Computed values

[PBE] Ta2O5 (tantalum oxide) (Cmmm, #65), (001)-plane biaxial strain: +2.25%: energy relative to the unstrained structure = 22.42 meV per atom, average in-plane stress (tensile positive) = 11.00 GPa
[PBEsol] SnGeSeTe (Pmm2, #25), (001)-plane biaxial strain: +0.75%: energy relative to the unstrained structure = 0.892 meV per atom, average in-plane stress (tensile positive) = 0.761 GPa